Calculated properties

Calculations on polar orthorhombic HfO2 (space group 29) with cation-site Ba at 3.12% and compensating O vacancies on 1.56% of the O sublattice (polar-phase (111) in-plane lattice, ε∥ = -3%, this phase in its lowest-energy epitaxial orientation, single quasirandom Hf31BaO63 supercell) with LDA (remark: not checked against measurements) yield a relative energy with respect to the ferroelectric Pca2_1 film of 0.0 meV per formula unit.
Calculations on calcium-doped HfO2, monoclinic P21/c polymorph, 3.12% cation-site substitution, 1.56% of O sites vacant as compensation (polar-phase (001) in-plane lattice, ε∥ = +3%, this phase in its lowest-energy epitaxial orientation, single quasirandom Hf31CaO63 supercell) with r²SCAN+rVV10 (remark: not checked against measurements) yield a relative energy with respect to the ferroelectric Pca2_1 film of -105.0 meV per formula unit.
With LDA, we obtain for La:Hf0.5Zr0.5O2 in the antipolar Pbca phase, 6.25 cation% La, with compensating V_O on 1.56% of O sites (polar-phase (111) in-plane lattice, ε∥ = +2%, this phase in its lowest-energy epitaxial orientation, single quasirandom Hf15Zr15La2O63 supercell) (remark: not checked against measurements) a relative energy with respect to the ferroelectric Pca2_1 film of -10.7 meV per formula unit.
Calculations on non-polar orthorhombic (Pbcn) HfO2 with uncompensated vacancies on 1.56% of the O sites (clamping: polar-phase (001) plane at -2% biaxial strain, orientation: lowest in energy for this phase, cell: Hf32O63) with PBEsol (remark: not checked against measurements) yield a relative energy with respect to the ferroelectric Pca2_1 film of 45.6 meV per formula unit.
With r²SCAN+rVV10, we obtain for o-Hf0.5Zr0.5O2 (Pca2₁, polar) (polar-phase (111) in-plane lattice, ε∥ = +2%, this phase in its lowest-energy epitaxial orientation, single quasirandom Hf16Zr16O64 supercell) (remark: not checked against measurements) a relative energy with respect to the ferroelectric Pca2_1 film of 0.0 meV per formula unit.
Calculations on Sr:HfO2 in the antipolar Pbca phase, 3.12 cation% Sr, with compensating V_O on 1.56% of O sites (polar-phase (001) in-plane lattice, ε∥ = +3%, this phase in its lowest-energy epitaxial orientation, single quasirandom Hf31SrO63 supercell) with LDA (remark: not checked against measurements) yield a relative energy with respect to the ferroelectric Pca2_1 film of -41.9 meV per formula unit.
Calculations on monoclinic (P21/c) HfO2 (clamped to the polar phase's (011) plane at +2% biaxial strain, in its own lowest orientation) with r2SCAN (remark: not checked against measurements) yield a relative energy with respect to the ferroelectric Pca2_1 film of 31.1 meV per formula unit.
Calculations on Pca2₁ HfO2 with 6.25% Ce on the cation sites (polar-phase (111) in-plane lattice, ε∥ = -3%, this phase in its lowest-energy epitaxial orientation, single quasirandom Hf30Ce2O64 supercell) with HSE06 on r²SCAN+rVV10 geometries (remark: not checked against measurements) yield a relative energy with respect to the ferroelectric Pca2_1 film of -0.9 meV per formula unit.
With r2SCAN, we obtain for tetragonal (P42/nmc) ZrO2 with Sr on 3.12% of the cation sites and compensating vacancies on 1.56% of the O sites (clamped to the polar phase's (001) plane at -2% biaxial strain, in its own lowest orientation, one quasi-random Zr31SrO63 cell) (remark: the same calculation in r2SCAN+rVV10 missed its lab check) a relative energy with respect to the ferroelectric Pca2_1 film of 18.1 meV per formula unit.
With HSE06 on r²SCAN+rVV10 geometries, we obtain for scandium-doped Hf0.5Zr0.5O2, monoclinic P21/c polymorph, 6.25% cation-site substitution, 1.56% of O sites vacant as compensation (polar-phase (111) in-plane lattice, ε∥ = -2%, this phase in its lowest-energy epitaxial orientation, single quasirandom Hf15Zr15Sc2O63 supercell) (remark: not checked against measurements; the monoclinic phase is strongly distorted) a relative energy with respect to the ferroelectric Pca2_1 film of -20.5 meV per formula unit.
With LDA, we obtain for tetragonal-phase ZrO2 with space group P42/nmc (epitaxial constraint: polar phase (111), biaxial strain 0%, orientation chosen by lowest energy for this phase) (remark: the same calculation in r2SCAN+rVV10 missed its lab check) a relative energy with respect to the ferroelectric Pca2_1 film of 12.6 meV per formula unit.
With LDA, we obtain for polar orthorhombic ZrO2 (space group 29) with cation-site Al at 6.25% and compensating O vacancies on 1.56% of the O sublattice (polar-phase (001) in-plane lattice, ε∥ = 0%, this phase in its lowest-energy epitaxial orientation, single quasirandom Zr30Al2O63 supercell) (remark: not checked against measurements) a relative energy with respect to the ferroelectric Pca2_1 film of 0.0 meV per formula unit.
Calculations on Pca2₁ Hf0.5Zr0.5O2 with 6.25% Ti on the cation sites (polar-phase (001) in-plane lattice, ε∥ = +2%, this phase in its lowest-energy epitaxial orientation, single quasirandom Hf15Zr15Ti2O64 supercell) with HSE06 on r²SCAN+rVV10 geometries (remark: not checked against measurements) yield a relative energy with respect to the ferroelectric Pca2_1 film of -11.6 meV per formula unit.
Calculations on Mg:HfO2 in the antipolar Pbca phase, 3.12 cation% Mg, with compensating V_O on 1.56% of O sites (polar-phase (001) in-plane lattice, ε∥ = 0%, this phase in its lowest-energy epitaxial orientation, single quasirandom Hf31MgO63 supercell) with LDA (remark: not checked against measurements) yield a relative energy with respect to the ferroelectric Pca2_1 film of -14.0 meV per formula unit.
Calculations on yttrium-doped Hf0.5Zr0.5O2, monoclinic P21/c polymorph, 6.25% cation-site substitution, 1.56% of O sites vacant as compensation (polar-phase (001) in-plane lattice, ε∥ = +1%, this phase in its lowest-energy epitaxial orientation, single quasirandom Hf15Zr15Y2O63 supercell) with r2SCAN (remark: not checked against measurements) yield a relative energy with respect to the ferroelectric Pca2_1 film of -39.7 meV per formula unit.
Calculations on Gd:Hf0.5Zr0.5O2 in the antipolar Pbca phase, 6.25 cation% Gd, with compensating V_O on 1.56% of O sites (polar-phase (111) in-plane lattice, ε∥ = +2%, this phase in its lowest-energy epitaxial orientation, single quasirandom Hf15Zr15Gd2O63 supercell) with LDA (remark: not checked against measurements) yield a relative energy with respect to the ferroelectric Pca2_1 film of -10.1 meV per formula unit.
With r²SCAN+rVV10, we obtain for the tetragonal polymorph of HfO2 (P42/nmc) with silicon replacing 6.25% of the host cations (polar-phase (111) in-plane lattice, ε∥ = +2%, this phase in its lowest-energy epitaxial orientation, single quasirandom Hf30Si2O64 supercell) (remark: this method missed its lab check; the polar phase is strongly distorted; the tetragonal cell is distorted, and is tetragonal only on average) a relative energy with respect to the ferroelectric Pca2_1 film of -28.9 meV per formula unit.
Calculations on m-phase Hf0.5Zr0.5O2 (P21/c) with a cerium content of 6.25% of all cations (polar-phase (111) in-plane lattice, ε∥ = -1%, this phase in its lowest-energy epitaxial orientation, single quasirandom Hf15Zr15Ce2O64 supercell) with r²SCAN+rVV10 (remark: not checked against measurements; the monoclinic phase is strongly distorted) yield a relative energy with respect to the ferroelectric Pca2_1 film of 32.0 meV per formula unit.
With PBEsol, we obtain for silicon-doped ZrO2, antipolar orthorhombic phase (Pbca), dopant concentration 6.25% of cation sites (polar-phase (001) in-plane lattice, ε∥ = -3%, this phase in its lowest-energy epitaxial orientation, single quasirandom Zr30Si2O64 supercell) (remark: not checked against measurements) a relative energy with respect to the ferroelectric Pca2_1 film of -22.0 meV per formula unit.
Calculations on Pca2₁ ZrO2 with 6.25% Ge on the cation sites (polar-phase (001) in-plane lattice, ε∥ = -1%, this phase in its lowest-energy epitaxial orientation, single quasirandom Zr30Ge2O64 supercell) with PBEsol (remark: not checked against measurements) yield a relative energy with respect to the ferroelectric Pca2_1 film of 0.0 meV per formula unit.
With r2SCAN, we obtain for antipolar orthorhombic (Pbca) Hf0.5Zr0.5O2 with Si on 6.25% of the cation sites (clamped to the polar phase's (001) plane at -2% biaxial strain, in its own lowest orientation, one quasi-random Hf15Zr15Si2O64 cell) (remark: not checked against measurements) a relative energy with respect to the ferroelectric Pca2_1 film of -0.3 meV per formula unit.
With r2SCAN, we obtain for Pca2₁ Hf0.5Zr0.5O2 with 6.25% Ge on the cation sites (polar-phase (111) in-plane lattice, ε∥ = 0%, this phase in its lowest-energy epitaxial orientation, single quasirandom Hf15Zr15Ge2O64 supercell) (remark: not checked against measurements) a relative energy with respect to the ferroelectric Pca2_1 film of 0.0 meV per formula unit.
With HSE06 on r²SCAN+rVV10 geometries, we obtain for m-phase HfO2 (P21/c) with a titanium content of 6.25% of all cations (polar-phase (111) in-plane lattice, ε∥ = +2%, this phase in its lowest-energy epitaxial orientation, single quasirandom Hf30Ti2O64 supercell) (remark: not checked against measurements) a relative energy with respect to the ferroelectric Pca2_1 film of -0.3 meV per formula unit.
Calculations on polar orthorhombic (Pca21) ZrO2 with Ti on 6.25% of the cation sites (clamped to the polar phase's (001) plane at -3% biaxial strain, in its own lowest orientation, one quasi-random Zr30Ti2O64 cell) with HSE06 on r²SCAN+rVV10 geometries (remark: not checked against measurements) yield a relative energy with respect to the ferroelectric Pca2_1 film of -55.5 meV per formula unit.
With r2SCAN, we obtain for polar orthorhombic Hf0.5Zr0.5O2 (space group 29) with cation-site Mg at 3.12% and compensating O vacancies on 1.56% of the O sublattice (polar-phase (111) in-plane lattice, ε∥ = -1%, this phase in its lowest-energy epitaxial orientation, single quasirandom Zr16Hf15MgO63 supercell) (remark: not checked against measurements) a relative energy with respect to the ferroelectric Pca2_1 film of 0.0 meV per formula unit.
Calculations on monoclinic (P21/c) ZrO2 with Ce on 6.25% of the cation sites (clamped to the polar phase's (111) plane at +3% biaxial strain, in its own lowest orientation, one quasi-random Zr30Ce2O64 cell) with HSE06 on r²SCAN+rVV10 geometries (remark: not checked against measurements) yield a relative energy with respect to the ferroelectric Pca2_1 film of -42.5 meV per formula unit.
With LDA, we obtain for aluminum-doped HfO2, monoclinic P21/c polymorph, 6.25% cation-site substitution, 1.56% of O sites vacant as compensation (polar-phase (001) in-plane lattice, ε∥ = 0%, this phase in its lowest-energy epitaxial orientation, single quasirandom Hf30Al2O63 supercell) (remark: not checked against measurements) a relative energy with respect to the ferroelectric Pca2_1 film of -37.2 meV per formula unit.
Calculations on polar orthorhombic ZrO2 (space group 29) with cation-site Y at 6.25% and compensating O vacancies on 1.56% of the O sublattice (polar-phase (111) in-plane lattice, ε∥ = -3%, this phase in its lowest-energy epitaxial orientation, single quasirandom Zr30Y2O63 supercell) with PBEsol (remark: not checked against measurements) yield a relative energy with respect to the ferroelectric Pca2_1 film of -1.2 meV per formula unit.
Calculations on t-phase Hf0.5Zr0.5O2 (P42/nmc) with 6.25% Ga (cation-site basis) and 1.56% compensating O vacancies (O-site basis) (polar-phase (111) in-plane lattice, ε∥ = -1%, this phase in its lowest-energy epitaxial orientation, single quasirandom Hf15Zr15Ga2O63 supercell) with r2SCAN (remark: the same calculation in r2SCAN+rVV10 missed its lab check; the tetragonal cell is distorted, and is tetragonal only on average) yield a relative energy with respect to the ferroelectric Pca2_1 film of 5.7 meV per formula unit.
Calculations on gadolinium-doped ZrO2, monoclinic P21/c polymorph, 6.25% cation-site substitution, 1.56% of O sites vacant as compensation (polar-phase (001) in-plane lattice, ε∥ = +3%, this phase in its lowest-energy epitaxial orientation, single quasirandom Zr30Gd2O63 supercell) with r2SCAN (remark: not checked against measurements) yield a relative energy with respect to the ferroelectric Pca2_1 film of -99.9 meV per formula unit.
Calculations on antipolar orthorhombic (Pbca) Hf0.5Zr0.5O2 with Ca on 3.12% of the cation sites and compensating vacancies on 1.56% of the O sites (clamped to the polar phase's (111) plane at -3% biaxial strain, in its own lowest orientation, one quasi-random Zr16Hf15CaO63 cell) with HSE06 on r²SCAN+rVV10 geometries (remark: not checked against measurements) yield a relative energy with respect to the ferroelectric Pca2_1 film of -19.4 meV per formula unit.
Calculations on Mg:ZrO2 in the antipolar Pbca phase, 3.12 cation% Mg, with compensating V_O on 1.56% of O sites (polar-phase (001) in-plane lattice, ε∥ = -2%, this phase in its lowest-energy epitaxial orientation, single quasirandom Zr31MgO63 supercell) with r2SCAN (remark: not checked against measurements) yield a relative energy with respect to the ferroelectric Pca2_1 film of -36.4 meV per formula unit.